Task: estimate the HSE06 result for V2SiO4 [Fd-3m].
Answer: calculated band gap 3.1 eV